First-principles data

1. Ta at the Σ9 (221)[1-10] symmetric tilt boundary in body-centred cubic Mo, 1.12 solute atoms per nm²: GGA-PBEsol (remark: the same calculation in r2SCAN missed its lab check) segregation energy from its most stable site in bulk Mo (negative if bound) (most stable site) -0.35 eV